Simulation summary

Formula  Space group  System  Theory  Remark  Calculated smallest valence-to-conduction band gap at the same k-point [eV]  experiment
FeCo2NiB4  Pm  +2% uniaxial strain along [010]  DFT-PBE  doubtful: the gap is so narrow that the bands may be crossed or inverted  0.357  -
rock-salt ZnO  Fm-3m  -0.8% biaxial strain in the (001) plane  GW (G0W0@LDA)  -  3.828  unstrained ZnO (wurtzite, P63mc): band gap = 3.37 eV
PbSi₅N₈  R-3m  -  HSE06@PBE  -  2.229  -
ordered Cd₀.₅Hg₀.₅S  P-4m2  -  PBE0@PBE  -  1.870  -
ordered Ga₀.₅Al₀.₅N  P3m1  -  GLLB-SC  -  4.309  -
ScIn2GaO6  R3  -  rSCAN  -  3.396  -
ordered In₀.₇₅Ga₀.₂₅Te  I422  (110)-plane biaxial strain: +3%, cell clamped out of plane  HSEsol  -  0.766  -
ilmenite sodium metaantimonate  R-3  -  PBE+SOC  -  2.819  band gap = 3.6 eV (ilmenite)
Al4Se3S  P3m1  -  DFT-HSE06  -  3.022  -
hydrophilite (calcium dichloride)  -  -  GW (G0W0@PBE)  -  8.462  band gap = 10.5 eV (single crystal, XPS and quantum yield)
magnesium cadmium sulfide (MgCd₂S₃)  P6₃mc  (10-10)-plane biaxial strain: +2%, cell clamped out of plane  HSE06@PBE  -  2.325  -
Ca₃AsSb  Pmm2  (001)-plane biaxial strain: +2%  LAK  -  1.401  -